First-principles data

Task: estimate the PBEsol result for tetragonal CoNiSi2 in P4/mmm.
Answer: density of states within about 0.2 eV of the Fermi level 0.527 states/eV per atom and mean Fermi velocity 4.134 10⁵ m/s

Task: estimate the PBEsol result for a sulfur atom occupying a nitrogen lattice site (site 2 of 4) in monoclinic Sc6InN7 in C2/m (substitution level 1/14).
Answer: lattice constant a 14.01 Å, lattice constant b 3.218 Å, lattice constant c 7.881 Å, mean distance from the doped site to its 6 nearest neighbours 2.449 Å and change in volume per atom 3.651 %

Q: What does LDA (VWN) give for rock-salt ZrC in Fm-3m?
A: The density of states within about 0.4 eV of the Fermi level is 0.160 states/eV per atom.

Task: estimate the SevenNet-0 (machine-learned potential) result for a neutral F vacancy (site 2 of 3) in Na4LiF5 in R-3m (30-atom cell, from the pure elements).
Answer: defect formation energy 5.4 eV

Q: What does PBEsol give for the orthorhombic TaMo(1 0 0) surface in Cmmm (thickness t = 6.4 Å)?
A: The work function is 4.0 eV.

Task: estimate the rev-vdW-DF2 result for a neutral rhenium vacancy defect in trigonal NbReSi in P31m (27-atom supercell, referenced to the pure elements) (remark: doubtful: it includes the strain energy of another functional's geometry).
Answer: defect formation energy 0.5 eV

Q: What does rev-vdW-DF2 give for a 2D sheet of trigonal PbBr2 in P-3m1 (3L)?
A: The ionization potential is 7.0 eV.

Q: What does PBE give for monoclinic Pt2CoNiGa3Al3 in Pm?
A: The volume is 15 Å³ per atom.

Task: estimate the r2SCAN result for a (100) film of Fe2Co4Ni (about 10 Å thick (on the ordered crystal's own axes), with Mn for the outermost Co).
Answer: density of states within about 0.2 eV of the Fermi level 0.740 states/eV per atom, spin polarisation near the Fermi level -63.38 % and largest spin moment on one atom 3.768 μB

Q: What does r2SCAN give for the C40 NbSi2(0001) surface in P6422 (thickness t = 11.0 Å)?
A: The density of states within about 0.2 eV of the Fermi level is 0.729 states/eV per atom.

Q: What does HSE06 give for an arsenic atom occupying a selenium lattice site (site 3 of 3) in trigonal TiSn2Se6 in P-3m1 (substitution level 1/24) (remark: doubtful)?
A: The net spin moment of the cell is 0.999 μB and the largest spin moment on one atom is 0.243 μB.

Task: estimate the r2SCAN result for α-quartz BeF2 in P3121.
Answer: computed band gap 9.4 eV

Q: What does PBEsol give for the ZnO(10-10) surface (thickness t = 5.6 Å)?
A: The mean distance to the nearest neighbour is 1.874 Å, the distance between the film's outermost nuclei is 3.821 Å and the shortest distance between two atoms is 1.851 Å.

Q: What does SevenNet-l3i5 (machine-learned potential) give for monoclinic TiV3CoPd3Si4 in Pm?
A: The bulk modulus is 182 GPa.

Task: estimate the PBE result for the tetragonal TaRuNiAl(1 1 0) surface in P4mm (thickness t = 4.3 Å).
Answer: surface energy 1.8 J/m²

Task: estimate the PBE result for the rhombohedral NaCrSe2(11-20) surface in R-3m (thickness t = 7.4 Å).
Answer: ionization potential 4.2 eV

Task: estimate the r2SCAN result for the tetragonal LaTaO4(1 0 0) surface in I-4m2 (thickness t = 4.0 Å).
Answer: surface energy 0.5 J/m²

Task: estimate the PBE result for the rhombohedral ordered MgS0.5Se0.5(11-20) surface in R3m (thickness t = 6.1 Å).
Answer: ionization potential 6.1 eV

Q: What does PBE give for a neutral gallium vacancy defect (6-fold site) in monoclinic GaAlO3 in Cm (supercell size: 30 atoms)?
A: The net spin moment of the cell is 3 μB and the largest spin moment on one atom is 0.421 μB.

Q: What does PBEsol give for orthorhombic In2Ga2AlAs5 in Imm2?
A: The lowest optical phonon at the zone centre (negative if imaginary) is 45.06 cm⁻¹.

Task: estimate the PBEsol result for the tetragonal Bi2O2S(1 0 1) surface in I4/mmm (thickness t = 7.3 Å).
Answer: electron affinity 3.0 eV

Q: What does PBEsol give for monoclinic GaAl2InO6 in Pm?
A: The mean distance from Al to its 5 nearest neighbours is 1.913 Å and the mean distance from In to its 5 nearest neighbours is 2.190 Å.

Q: What does r2SCAN give for LiSr4Mg in I422?
A: The density of states within about 0.4 eV of the Fermi level is 1.058 states/eV per atom.

Q: What does PBEsol give for a neutral boron vacancy defect in hexagonal TiB2 (supercell size: 24 atoms)?
A: The density of states within about 0.4 eV of the Fermi level is 0.263 states/eV per atom.

Task: estimate the PET-OMat-S (machine-learned potential) result for a neutral cobalt vacancy defect in rhombohedral IrCo3Si4 in R3 (32-atom supercell, referenced to the pure elements).
Answer: defect formation energy 1.2 eV

Task: estimate the PBE result for the tetragonal CoIrSi4(1 0 1) surface in P4/mmm (thickness t = 12.8 Å).
Answer: density of states within about 0.2 eV of the Fermi level 0.348 states/eV per atom

Q: What does PBEsol give for tetragonal MoGeSi in I4mm (remark: doubtful: it includes the strain energy of another functional's geometry)?
A: The energy of formation is -0.4 eV per atom.

Q: What does PBE give for the rhombohedral RuPdSi4(11-20) surface in R-3m (thickness t = 6.0 Å)?
A: The mean distance to the nearest neighbour is 2.418 Å, the distance between the film's outermost nuclei is 4.090 Å and the shortest distance between two atoms is 2.378 Å.

Task: estimate the PBEsol result for monoclinic ordered Co2As0.75P0.25 in Pm.
Answer: largest spin moment on one atom 0.355 μB and energy of mixing from Co2P and Co2As in the Pnma structure 5.480 meV/atom

Task: estimate the WC result for tetragonal PtAu in P4/mmm (remark: doubtful: it includes the strain energy of another functional's geometry).
Answer: energy of mixing from Pt and Au in the Fm-3m structure 81.31 meV/atom

Task: estimate the PBEsol result for the CaF2-type NiSi2(1 1 0) surface (thickness t = 9.6 Å) (remark: doubtful: it includes the strain energy of another functional's geometry).
Answer: surface energy 1.4 J/m²

Q: What does SevenNet-0+D3(BJ) (machine-learned potential) give for rhombohedral ZnPO3 in R3?
A: The highest zone-centre vibration of the computed cell is 1173 cm⁻¹.